First-principles data

1. Hf-for-W substitution in amorphous W₅₀Si₂₀N₃₀, average over sites: DFT (r2SCAN) (remark: a learned potential made the glass) Bader charge of Hf 1.76 e, Bader volume of Hf 12.1 Å³, magnetic moment of Hf 0 μB, distance from Hf to its nearest atom 2.07 Å
2. Cu(111) (clean surface), Hf atom (bonded to 4 N, and to Cu of the surface) of intact adsorbed Hf(NEtMe)4, θ = 0.67 nm⁻²: r2SCAN on r2SCAN+rVV10 geometries Bader charge of Hf (ground state) 2.28 e, Bader charge of Hf (with the core hole, counting its charge) 2.18 e, adsorbate's gain of Bader electrons with the core hole (which overstates the charge transfer) 0.68
3. HfO₂(001) (monoclinic, hydroxylated, bridging OH at 7.6 nm⁻²), surface Hf atom (bonded to 8 O; 4.2 Å below the adsorbate-free surface's top heavy atom) beside reacted F2 (split into 2 × F (on Hf)), θ = 0.95 nm⁻²: r2SCAN on r2SCAN+rVV10 geometries (remark: other products may be lower) Bader charge of Hf (ground state) 2.65 e, Bader charge of Hf (with the core hole, counting its charge) 2.80 e
4. RuTi (Pm3̄m, #221), vacancy-assisted hafnium migration, replacing titanium, with a titanium-site vacancy as its partner: DFT (r2SCAN) Bader charge of Hf (at the transition state) 1.49 e, magnetic moment of Hf (at the transition state) 0 μB, relaxation volume (at the transition state) 3.6 Å³, shortest Hf-Ru distance (at the transition state) 2.45 Å
5. beta-Si₃N₄, Oᵢ-Hf_Si associate, charge -2, atom: Hf with 5 N at 2.00 to 2.95 Å and 1 O at 2.05 Å, part of the defect: DFT (r2SCAN) Bader charge of Hf (ground state) 2.37 e
6. wurtzite AlN (P6₃mc, #186), Si_Al-Hf_Al associate, charge 0, atom: Hf with 4 N at 2.02 to 2.17 Å, part of the defect: DFT (r2SCAN) Bader charge of Hf (ground state) 2.05 e
7. hydroxylated hexagonal La2O3(0001), with 10.0 OH per nm², Hf atom (in C9H24HfN3; bonded to 3 N, and to 2 O of the surface) of the adsorbed product of the step O-H* + Hf(NEtMe)4 → O-Hf(NEtMe)3* + HNEtMe, coverage 0.83 per nm²: r2SCAN on r2SCAN+rVV10 geometries (remark: one of several forms of this termination; the surface is metastable, as it has a lower form; the product may have lower forms) Bader charge of Hf (ground state) 2.44 e